C12H12Br2CdN2O2 [P-1] / r2SCAN+rVV10 / average atomic basin volume of nitrogen from Bader analysis: 14.4 Å³ / average atomic basin volume of hydrogen from Bader analysis: 5.8 Å³ / average atomic basin volume of cadmium from Bader analysis: 16.4 Å³ / average atomic basin volume of carbon from Bader analysis: 8.6 Å³ / average atomic basin volume of oxygen from Bader analysis: 14.1 Å³ / average atomic basin volume of bromine from Bader analysis: 33.7 Å³
Sr2Ag5Ga2 [P4/mmm] / DFT-r2SCAN / average atomic basin volume of strontium from Bader analysis: 18.8 Å³ / average atomic basin volume of silver from Bader analysis: 24.4 Å³ / average atomic basin volume of gallium from Bader analysis: 20.3 Å³
BaPd3P2 [C2/m] / DFT-r2SCAN / average atomic basin volume of barium from Bader analysis: 24.2 Å³ / average atomic basin volume of palladium from Bader analysis: 17.1 Å³ / average atomic basin volume of phosphorus from Bader analysis: 17.6 Å³
Ca2Mg4Zn3 [C2/m] / DFT-r2SCAN / average atomic basin volume of calcium from Bader analysis: 16.9 Å³ / average atomic basin volume of magnesium from Bader analysis: 12.7 Å³ / average atomic basin volume of zinc from Bader analysis: 33.4 Å³
Re2TeSe2S [P-1] / r2SCAN+rVV10 / average atomic basin volume of rhenium from Bader analysis: 14.5 Å³ / average atomic basin volume of tellurium from Bader analysis: 29.1 Å³ / average atomic basin volume of selenium from Bader analysis: 24.8 Å³ / average atomic basin volume of sulfur from Bader analysis: 21.9 Å³
Ba2Sr3LaTe6 [C2/m] / r2SCAN+rVV10 / average atomic basin volume of barium from Bader analysis: 28.6 Å³ / average atomic basin volume of strontium from Bader analysis: 20.9 Å³ / average atomic basin volume of lanthanum from Bader analysis: 25.8 Å³ / average atomic basin volume of tellurium from Bader analysis: 52.0 Å³
FrV2Cl8 [C2/m] / r2SCAN+U+rVV10 / average atomic basin volume of francium from Bader analysis: 43.0 Å³ / average atomic basin volume of vanadium from Bader analysis: 10.2 Å³ / average atomic basin volume of chlorine from Bader analysis: 33.8 Å³
KRuBr5 [P-1] / r2SCAN+rVV10 / average atomic basin volume of potassium from Bader analysis: 22.0 Å³ / average atomic basin volume of ruthenium from Bader analysis: 14.2 Å³ / average atomic basin volume of bromine from Bader analysis: 33.1 Å³